rigid-ion Morse (force field) predicts that GeTiO4 (F-43m) (-3% biaxial strain in the (001) plane) has an energy relative to the unstrained cell of 9.778 meV/atom and a mean in-plane stress, positive in tension of -2.405 GPa.
DFT (PBEsol) predicts that cubic perovskite SrNbO3 (Pm-3m) (+2.4% biaxial strain in the (001) plane, other dimensions held) (remark: doubtful) has an energy relative to the unstrained cell of 19.75 meV/atom.
PET-OMAD-S (machine-learned potential) predicts that Pt3NiAl4 (R3) (+1% biaxial strain in the (0001) plane) has an energy relative to the unstrained cell of 2.368 meV/atom and a mean in-plane stress, positive in tension of 2.695 GPa.
GFN1-xTB (tight binding) predicts that ordered Sn<sub>0.5</sub>Ge<sub>0.5</sub> (R-3m) ((11-20) plane strained biaxially by -4.5%, remaining dimensions unchanged) has an energy relative to the unstrained cell of 43.65 meV/atom and a mean in-plane stress, positive in tension of -5.669 GPa.
EAM (force field) predicts that WMoCo6 (P-6m2) (+1% uniaxial strain along [0001]) has an energy relative to the unstrained cell of 1.005 meV/atom and a uniaxial stress, positive in tension of 2.631 GPa.
PET-OMAD-S (machine-learned potential) gives Li4Cl3Br (Cmmm) (-1% uniaxial strain along [100]) an energy relative to the unstrained cell of 0.298 meV/atom and a uniaxial stress, positive in tension of -0.559 GPa.
PBE+D3(BJ) predicts that TlInS<sub>3</sub> (R3m) ((0001) in-plane biaxial strain of +2%) has an energy relative to the unstrained cell of 6.292 meV/atom and a mean in-plane stress, positive in tension of 2.242 GPa.
DFT (r2SCAN) predicts that ordered Cd<sub>0.5</sub>Zn<sub>0.5</sub>O (Cm) (applied [010]–[100] shear of +1.12%) has an energy relative to the unstrained cell of 0.115 meV/atom and a shear stress of 0.246 GPa.
GFN1-xTB (tight binding) predicts that ordered In<sub>0.5</sub>Ga<sub>0.5</sub>N (P3m1) ((0001) in-plane biaxial strain of -2%) has an energy relative to the unstrained cell of 6.099 meV/atom and a mean in-plane stress, positive in tension of -3.388 GPa.
rigid-ion Morse (force field) predicts that cubic perovskite BaTiO<sub>3</sub> (+2% [111] uniaxial strain, lateral dimensions fixed) has an energy relative to the unstrained cell of 5.200 meV/atom and a uniaxial stress, positive in tension of 6.393 GPa.
PET-OMAD-S (machine-learned potential) gives ordered Sn<sub>0.25</sub>Si<sub>0.25</sub>Ge<sub>0.5</sub> (Pmm2) ((010) in-plane biaxial strain of -3%) an energy relative to the unstrained cell of 16.76 meV/atom and a mean in-plane stress, positive in tension of -3.540 GPa.
DFT (r2SCAN) gives In2GaAsSb2 (Imm2) (+3.6% biaxial strain in the (010) plane) an energy relative to the unstrained cell of 23.58 meV/atom and a mean in-plane stress, positive in tension of 3.300 GPa.
DFT (r2SCAN) predicts that Ge<sub>3</sub>Sb<sub>2</sub>S<sub>3</sub>Te<sub>3</sub> (Cm) ((100) in-plane biaxial strain of -0.75%) has an energy relative to the unstrained cell of 0.742 meV/atom and a mean in-plane stress, positive in tension of -0.482 GPa.
PET-OMAD-S (machine-learned potential) predicts that MoRu<sub>11</sub> (R32) (under uniaxial strain of +0.5% in the [1-100] direction) has an energy relative to the unstrained cell of 0.474 meV/atom and a uniaxial stress, positive in tension of 2.248 GPa.
GFN1-xTB (tight binding) gives ZrSi<sub>2</sub>N<sub>4</sub> (Pm) (+2% [100] uniaxial strain, lateral dimensions fixed) an energy relative to the unstrained cell of 2.472 meV/atom and a uniaxial stress, positive in tension of 3.346 GPa.
DFT (PBE) gives zinc-blende ZnS (F-43m) (-2.4% uniaxial strain along [110], other dimensions held) an energy relative to the unstrained cell of 4.602 meV/atom and a uniaxial stress, positive in tension of -3.054 GPa.
PET-OMat-S+D3(BJ) (machine-learned potential) predicts that WMoS<sub>2</sub>Se<sub>2</sub> (P-6m2) ((0001) in-plane biaxial strain of +3%) has an energy relative to the unstrained cell of 24.60 meV/atom and a mean in-plane stress, positive in tension of 6.793 GPa.
DFT (PBEsol) gives Mg<sub>2</sub>CdZn<sub>2</sub>Te<sub>5</sub> (Imm2) ((010) in-plane biaxial strain of +0.75%) an energy relative to the unstrained cell of 0.803 meV/atom and a mean in-plane stress, positive in tension of 0.547 GPa.
GFN1-xTB (tight binding) predicts that zinc blende AlP (F-43m) ((001) plane strained biaxially by +2.25%, remaining dimensions unchanged) has an energy relative to the unstrained cell of 9.745 meV/atom and a mean in-plane stress, positive in tension of 3.095 GPa.
DFT (PBEsol) gives ordered GaAs<sub>0.8</sub>Sb<sub>0.2</sub> (Cm) (under uniaxial strain of +3% in the [010] direction) an energy relative to the unstrained cell of 6.504 meV/atom and a uniaxial stress, positive in tension of 2.829 GPa.
DFT (PBE) gives SnSiO4 (Pnc2) (+2.25% shear strain between [001] and [010]) an energy relative to the unstrained cell of 0.465 meV/atom and a shear stress of 0.633 GPa.
PET-OMAD-S (machine-learned potential) gives YCu4Al8 (I4/mmm) (+1.5% uniaxial strain along [110]) an energy relative to the unstrained cell of 1.430 meV/atom and a uniaxial stress, positive in tension of 1.993 GPa.
PET-MAD-S 1.6 (machine-learned potential) gives Na<sub>2</sub>AlInSi<sub>4</sub>O<sub>12</sub> (C2) ((001) plane strained biaxially by +2.4%, remaining dimensions unchanged) an energy relative to the unstrained cell of 9.435 meV/atom and a mean in-plane stress, positive in tension of 5.367 GPa.
DFT (PBE) predicts that Mn<sub>4</sub>N (Pm-3m) ((111) in-plane biaxial strain of +1.2%) (remark: doubtful: it includes the strain energy of another functional's geometry) has an energy relative to the unstrained cell of -7.575 meV/atom.